Computed values

Within HSE06 ΔSCF on r2SCAN+rVV10 geometries, an N atom (in C4H13HfN2O; bonded to 2 C and Hf; one of 2 alike) of the adsorbed product of the step O-Hf(NMe2)3* + H2O → O-Hf(NMe2)2(OH)* + HNMe2 (earlier: Hf(NMe2)4 binds at O-H and loses NMe2 as HNMe2) on hydroxylated (001) face of monoclinic-phase ZrO$_{2}$ bearing 7.5 bridging OH groups per square nanometer (at a coverage of 0.93/nm²) (remark: its lab check passed, but had no case like this; the product may have lower forms) is found to have a core-level N 1s binding energy (from the vacuum level of the adsorbate-free surface, calibrated to one measured line) of 402.39 eV.